We ran r²SCAN+rVV10 on the etch step *CoCl2 + *Cl → CoCl3(g) (the Co is an adatom, and takes Cl from the terrace) on Co(0001) with its terrace covered by 7.1 Cl per nm² (0.84 nm² supercell) and found that its r(Co-Cl) at the TS, bond formed is 3.13 angstrom, its Co–Cl separation at the saddle point (shortest of 3 bonds broken in the reaction) is 2.25 angstrom, its Co–Cl separation at the saddle point (longest of 3 bonds broken in the reaction) is 2.42 angstrom and its lower bound on the imaginary frequency of the first-order saddle point is 51 cm⁻¹.